Computed values

formula; system; functional; remark; result
In substituting for Si at the PtSi(001)/Si(001) interface; 0.84×10¹⁴ per cm²; HSE06 hybrid DFT; "an idealized interface; the same calculation in r2SCAN failed its lab check"; "Schottky barrier height for electrons 0.93 eV; Schottky barrier height to p-type material, φBp 0.22 eV"
Fe (110) deposited on InGaAs2 (100) [zincblende (110)]; -; r2SCAN+rVV10 with HSE06 band edges; this method failed a lab check: a barrier's change between two metals on one substrate; "barrier height ΦBn -0.13 eV; barrier height ΦBp 0.69 eV"
film of MgO (100) on Sr4P2O (001); -; r2SCAN+rVV10 with HSE06 band edges; -; "valence band step from Sr4P2O to MgO -2.76 eV; conduction band step from Sr4P2O to MgO 2.02 eV"
HfO2 (010) [Pbca]/MgTiO3 (01-12) interface; -; r2SCAN+rVV10; -; "work of interfacial separation 2.83 J m⁻²; minimum atom–atom distance between film and substrate 1.79 Å; potential step due to the interface dipole 1.67 eV"
ZnS (110) contacted by NiGe; -; r2SCAN meta-GGA; -; specific interface energy γi 1.38 J m⁻²
YCu5 (0001)/Ni3Ge (111) interface; -; r2SCAN+rVV10; -; "work of interfacial separation 3.57 J m⁻²; minimum atom–atom distance between film and substrate 2.48 Å; work function of YCu5 minus that of Ni3Ge -0.93 eV"
Fe (110)/RuAl (110) interface; -; r2SCAN+rVV10; -; "work of interfacial separation 5.24 J m⁻²; minimum atom–atom distance between film and substrate 2.50 Å; work function of Fe minus that of RuAl -0.18 eV"
PdCoO2 (0001)/Pd5B2 (100) interface; -; r2SCAN+rVV10; -; "work of interfacial separation 4.29 J m⁻²; minimum atom–atom distance between film and substrate 2.07 Å; work function of PdCoO2 minus that of Pd5B2 -0.31 eV"
V2MoO8 (010)/Zn2SnO4 (001) [spinel (100)] interface; -; r2SCAN+rVV10; -; "work of interfacial separation 1.12 J m⁻²; minimum atom–atom distance between film and substrate 1.68 Å"
largely disordered CaPd on top of a-HfO2, with 2 interfacial O atoms per nm²; -; r2SCAN with HSE06 band edges; "a learned potential made the glass; doubtful"; barrier height ΦBp 4.50 eV
Pnma Cr3C2(001) on Fm-3m Ag(110); -; r2SCAN+rVV10; -; "work of interfacial separation 2.64 J m⁻²; minimum atom–atom distance between film and substrate 2.43 Å; work function of Cr3C2 minus that of Ag 0.53 eV"
YPt2 (110) deposited on Rb2CaH4 (001); -; r2SCAN+rVV10 with HSE06 band edges; this method failed a lab check: a barrier's change between two metals on one substrate; "barrier height ΦBn 0.97 eV; barrier height ΦBp 3.45 eV"
Ge substituting for Si at the Mo(110)/4H-SiC(0001) interface; 1.22×10¹⁴ per cm²; HSE06 hybrid DFT; "the cell has a built-in field; an idealized interface; the same calculation in r2SCAN failed its lab check on Si and Ge"; "Schottky barrier height for electrons 2.00 eV; Schottky barrier height to p-type material, φBp 1.14 eV"
P-4m2 InGaP2(001) [zincblende (100)] on I-42d ZnSiAs2(100), fit 4; -; r2SCAN+rVV10; not checked against measurements; "valence band step from ZnSiAs2 to InGaP2 -0.24 eV; conduction band step from ZnSiAs2 to InGaP2 -0.19 eV"
Sn-terminated orthorhombic perovskite-type CaSnO3 (010) with a Pb (111) overlayer; -; r2SCAN+rVV10; -; interface distance d_int 2.33 Å
Sm (0001)/CaS (100) interface; -; r2SCAN+rVV10; this method failed a lab check: work of separation; work of interfacial separation 1.00 J m⁻²
InAlAs2 (110) contacted by Ca3Au; -; r2SCAN meta-GGA; -; specific interface energy γi -1.32 J m⁻²
cubic SrZrO3 (100)/TeO2 (101) interface; -; r2SCAN+rVV10; -; "work of interfacial separation 1.28 J m⁻²; minimum atom–atom distance between film and substrate 2.00 Å; potential step due to the interface dipole -0.64 eV"
interface of CdTe with Cd0.5625Mg0.4375Se0.375Te0.625 on a (001) CdTe substrate; -; HSE06 + spin-orbit coupling; -; "conduction band step from CdTe to Cd0.5625Mg0.4375Se0.375Te0.625 0.105 eV; valence band step from Cd0.5625Mg0.4375Se0.375Te0.625 to CdTe 0.340 eV; calculated band gap of CdTe 1.266 eV; calculated band gap of Cd0.5625Mg0.4375Se0.375Te0.625 1.711 eV"
film of a-Si0.7Tm0.3O1.85 on GaN; -; dielectric-dependent PBE0; "a learned potential made the glass; 4f levels left out"; calculated electronic band gap of the insulating layer 8.117 eV
film of Sr4P2O (001) on CuBSe2 (101); -; r2SCAN+rVV10 with HSE06 band edges; -; "valence band step from CuBSe2 to Sr4P2O 0.58 eV; conduction band step from CuBSe2 to Sr4P2O 0.14 eV"
CdTe (110)/CaTiO3 (001) interface; -; r2SCAN+rVV10; -; "work of interfacial separation 0.38 J m⁻²; minimum atom–atom distance between film and substrate 2.25 Å; potential step due to the interface dipole 0.70 eV"
AlP (001) contacted by NbB; -; r2SCAN meta-GGA; -; specific interface energy γi 1.69 J m⁻²
film of AgInS2 (110) on AgInSe2 (110), coincidence cell 2; -; r2SCAN+rVV10 with dielectric-dependent hybrid r2SCAN band edges; not checked against measurements; "valence band step from AgInSe2 to AgInS2 -0.43 eV; conduction band step from AgInSe2 to AgInS2 0.28 eV"
film of MgTe2 (110) on InP (110); -; r2SCAN+rVV10 with HSE06 band edges; -; "valence band step from InP to MgTe2 -0.01 eV; conduction band step from InP to MgTe2 0.35 eV"
Pt (111)/Bi2Te3 (0001) interface; -; r2SCAN+rVV10; this method failed a lab check: work of separation; work of interfacial separation 1.59 J m⁻²
amorphous Hf0.7Al0.3O1.85 on Si; -; r2SCAN with hybrid band edges; "a learned potential made the glass; this method failed its lab check"; "conduction band step from Si to Hf0.7Al0.3O1.85 1.523 eV; valence band step from Hf0.7Al0.3O1.85 to Si 3.738 eV"
tetragonal MoO2 (100)/PrAlO3 (10-14) interface; -; r2SCAN+rVV10; this method failed a lab check: work of separation; work of interfacial separation 1.56 J m⁻²
TiSi2 (111) (C54 type) with an Au (001) overlayer; -; r2SCAN+rVV10; -; "work of separation (WoS) 2.44 J m⁻²; work of adhesion Wad (at most 2γ_metal) 2.44 J m⁻²; contact angle (CA) 41 °; interface distance d_int 1.13 Å"
film of SrMg2Sb2 (0001) on ilmenite-type CaSnO3 (0001); -; r2SCAN+rVV10 with HSE06 band edges; -; "valence band step from CaSnO3 to SrMg2Sb2 4.55 eV; conduction band step from CaSnO3 to SrMg2Sb2 1.04 eV"
Si (001) contacted by LaSi, with Ga segregation; -; r2SCAN with HSE06 band edges; this method failed its lab check; "barrier height ΦBn 0.21 eV; barrier height ΦBp 0.90 eV"
Al (110)/trigonal La2O3 (01-11) interface; -; r2SCAN+rVV10; this method failed a lab check: work of separation; work of interfacial separation 1.09 J m⁻²